Compound, Space group, Case, Method, Calculated width of the largest electronic gap close to EF [eV], Calculated HOMO-LUMO gap [eV]
Al₃In₂ScN₆, Cm, "neutral Al-on-In antisite defect (site 2 of 2), 36 atoms per supercell", RS-DDH, 3.186, 3.186